r2SCAN+rVV10 gives P6222 NbGe2(10-10) on Cmcm Sr2Ta2O7(010) (remark: this method failed a lab check: work of separation) a work of separation of 1.05 J/m2. r2SCAN+rVV10 gives I4/m Nb5Se4(100) on R-3m PdCoO2(01-12) a work of separation of 0.99 J/m2, a closest atomic contact across the interface of 2.06 Å and a work function difference (film minus the substrate) of -0.95 eV. r2SCAN+rVV10 with HSE06 band edges predicts that InGaP₂(100) [zincblende (110)] on germanium(110) (remark: not checked against measurements) has a VBM of the film relative to the substrate of -0.95 eV and a CBM of the film relative to the substrate of 0.16 eV. r2SCAN+rVV10 with HSE06 band edges gives carbon(110) (diamond type) with a rhodium(111) overlayer an n-type Schottky barrier height of 4.09 eV. r2SCAN predicts that the Lu₀.₉Ca₀.₁O₁.₄₅/4H-SiC heterojunction (remark: a learned potential made the glass) has a mass density of the insulator of 8.547 g/cm^3 and an electronic dielectric constant of the gate insulator of 3.569. r2SCAN+rVV10 with HSE06 band edges gives hexagonal cadmium sulfide (101̄0) on neodymium oxytelluride (101) (remark: 4f levels left out) a VBM of the film relative to the substrate of -1.62 eV and a CBM of the film relative to the substrate of -1.60 eV. r2SCAN+rVV10 predicts that cobalt disilicide (111) deposited on YbPd(110) has a work of separation of 2.79 J/m2, a closest atomic contact across the interface of 2.39 Å and a work function difference (film minus the substrate) of 1.86 eV. r2SCAN+rVV10 gives P-3m1 Mg3Nb6O11(0001) on Pm-3m RbMnF3(111) a work of separation of 1.38 J/m2, a closest atomic contact across the interface of 1.94 Å and an interfacial dipole of 1.60 eV. HSE06+SOC predicts that the germanium/Ga₀.₁₂₅Al₀.₈₇₅As heterojunction, (110) orientation, at the in-plane lattice constant of GaAs (remark: this method failed a lab check: barrier for electrons) has a CBM of the second layer relative to the first layer of 0.081 eV. r2SCAN+rVV10 gives titanium dioxide (112) (I4₁/amd) deposited on calcium oxide (100) a work of separation of 0.39 J/m2, a closest atomic contact across the interface of 2.53 Å and an interfacial dipole of 0.93 eV. HSE06+SOC predicts that the Ge₀.₂₁₈₇₅Si₀.₇₈₁₂₅/Ge₀.₃₄₃₇₅Si₀.₆₅₆₂₅ heterojunction, (001) orientation, at the in-plane lattice constant of Si₀.₅₉₃₇₅Ge₀.₄₀₆₂₅ has a CBM of the second layer relative to the first layer of 0.111 eV, a VBM of the first layer relative to the second layer of -0.072 eV, a calculated bandgap of the first layer of 0.929 eV and a calculated bandgap of the second layer of 0.968 eV. HSE06+SOC gives the AlP₀.₁₂₅As₀.₈₇₅/In₀.₁₂₅Al₀.₃₁₂₅Ga₀.₅₆₂₅As₀.₆₈₇₅P₀.₃₁₂₅ heterojunction, (001) orientation, at the in-plane lattice constant of GaAs a CBM of the second layer relative to the first layer of 0.262 eV, a VBM of the first layer relative to the second layer of -0.323 eV, a calculated bandgap of the first layer of 1.974 eV and a calculated bandgap of the second layer of 1.912 eV.